- SrAgCrTe3 (P21/m): r²SCAN+rVV10 largest sphere-integrated spin magnetic moment 3.24 Bohr magnetons
- Ti4ZnInC2 (P-6m2): DFT (r2SCAN) V/N 14.4 A^3/atom
- EuIrIn4 (Cmcm), 193Ir Mössbauer spectroscopy: DFT (r2SCAN) iridium isomer shift referenced to metallic iridium -0.08 mm/s
- YIr2B2 (Fddd): DFT (r2SCAN) 4d-projected electron count per Y site in the occupied bands 1.8, centre of gravity of the occupied Y 4d states with respect to the Fermi energy -3.42 eV, 5d-projected electron count per Ir site in the occupied bands 7.8, centre of gravity of the occupied Ir 5d states with respect to the Fermi energy -4.20 eV, 2p-projected electron count per B site in the occupied bands 2.5, centre of gravity of the occupied B 2p states with respect to the Fermi energy -4.65 eV
- La4CoCu3 (Pmm2): DFT (r2SCAN) total magnetic moment per atom 0.04 Bohr magnetons per atom
- quadruple perovskite PrCu3Mn4O12: r²SCAN+U E_form -1.84 eV/atom
- CaCuAl (P-62m): DFT (r2SCAN) main component V_zz of the EFG tensor at Ca 1.17 ×10²¹ V/m², electric field gradient asymmetry η at the calcium nucleus 0.44, abs(C_Q) for Ca 1.15 MHz, highest zero-field quadrupole resonance frequency of the Ca nuclei 0.242 MHz, main component V_zz of the EFG tensor at Al -0.27 ×10²¹ V/m², electric field gradient asymmetry η at the aluminum nucleus 0.35
- SrRh4Sb12 (Im-3): DFT (r2SCAN) calculated bandgap 0.00 eV